Crystal; System; Functional; Remark; Solute segregation energy, referenced to a substitutional site in bulk NiSi (negative values favour segregation) [eV]
cobalt substituted for silicon at the (101) twin boundary in MnP-structured NiSi; substituting on the most compressed Si site, one solute atom per 1.01 nm²; DFT (r2SCAN); not checked against measurements; 0.58